{"compound": "orthorhombic BaFeF4", "space_group": "Cmc21", "method": "HSE06", "calculated band gap [eV]": 4.1}
{"compound": "Sr5NbN5", "space_group": "Pbcm", "method": "HSE06", "calculated band gap [eV]": 2.1}